amorphous InGaO_x (In/Ga = 2/1), O atom (bonded to 1 In and 2 Ga; to 2 In and 2 Ga without the defect; 2.84 Å from the defect) at an O vacancy (charge +2; the missing O was bonded to 1 In and 2 Ga; nearest metals Ga at 2.1 Å, In at 2.2 Å, Ga at 2.6 Å, Ga at 2.8 Å and In at 3.6 Å) / LAK on r²SCAN geometries (remark: such values missed their lab check; a learned potential made the glass; includes a lasting rearrangement of the glass) / quadrupole coupling C_Q of ¹⁷O 4.72 MHz
vacant N site near the boundary between Al2SiO5 and GaN(0001), 0.8 Å inside GaN from its N-polar (000-1) interface with Al2SiO5 (interface 2), bonded to 3 Ga and 1 Si / hybrid DFT (HSE06) (remark: one site in one model; one charge is only metastable; includes a wider rearrangement of the stack; this method missed its lab check) / vertical level above valence band of GaN (charge 0 to +1) 2.74 eV / relaxation energy after the vertical transition (charge 0 to +1) 0.75 eV / mass-weighted displacement ΔQ between the charge states (+1/0) 3.0 amu^½ Å
amorphous SiO_x (x = 1.75) in a supercell of composition Si40O70, one N2 molecule, most favorable site in one cell, center to nearest glass atom 3.4 Å before insertion, shortest contact after insertion 3.31 Å for N–O / PBE0-D3(BJ) on r²SCAN+rVV10 geometries (remark: not checked against measurements; the glass is a bond-switching model) / solution energy (from the free gas, negative if bound) -0.32 eV
polar orthorhombic (Pca21) Hf0.5Zr0.5O2 with Ti on 12.5% of the cation sites, (001) thin film, in-plane biaxial strain 0%, one Hf14Zr14Ti4O64 quasirandom supercell, homogeneous ferroelectric switching with the path passing through the tetragonal polymorph / HSE06 on r²SCAN+rVV10 geometries (remark: not checked against measurements; the tetragonal structure is distorted) / switching barrier 44.9 meV per formula unit
amorphous In-Ga oxide (In:Ga = 1:1), O atom (neighbours Ga at 1.88 Å (which has 4 O), Ga at 1.95 Å (5 O), In at 2.09 Å (5 O)), defect-free, quenched sample 5, 1 eV broadening, energy scale calibrated to ZnO's measured peak / r²SCAN with half a core hole (remark: such values missed their lab check; a learned potential made the glass) / onset of the O K-edge absorption (where the cross-section reaches 0.25 Mb) 532.14 eV / centroid of the O K-edge absorption (over 528 to 548 eV) 539.11 eV / peak energy of the O K-edge absorption (1st of 3 peaks) 534.5 eV / peak energy of the O K-edge absorption (2nd of 3 peaks) 538.4 eV / peak energy of the O K-edge absorption (3rd of 3 peaks) 540.3 eV
regular Si–O bond in the interfacial region of Al2O3 on 4H-SiC(0001), 0.0 Å into the amorphous Al2O3 from interface 1, the Si face, (0001), of 4H-SiC against Al2O3, total charge 0, reaction: Si-O + H2 → Si-H + H-O / HSE06 + transition-state theory with a kT/h prefactor (remark: one path at one site in one model; not checked against measurements) / log10 of the zero-point-corrected forward rate per second (at 125 °C) -16.2 / log10 of the zero-point-corrected forward rate per second (at 400 °C) -4.1 / log10 of the zero-point-corrected reverse rate per second (at 125 °C) -0.2 / log10 of the zero-point-corrected reverse rate per second (at 400 °C) 5.4
cubic Y2O3, defect pair of Ge replacing Y and Ge replacing Y, charge 0, on the Y site with 6 O at 2.25 to 2.33 Å and the Y site with 6 O at 2.28 Å, atom: Ge with 3 O at 1.91 to 2.04 Å, part of the defect / PBEsol ΔSCF on r²SCAN geometries (remark: such values missed their lab check) / core-level Ge 2p binding-energy shift (relative to Ge on Y's site at charge +1) -1.61 eV
the gas-phase dissociative ionization e⁻ + Nb(NtBu)Cl → Nb(NtBu) + Cl⁺ + 2 e⁻ / CCSD(T)//ωB97X-D3(BJ) (remark: not checked against measurements; some of this molecule's thresholds have a large triples correction) / thermochemical threshold energy at 0 K 17.64 eV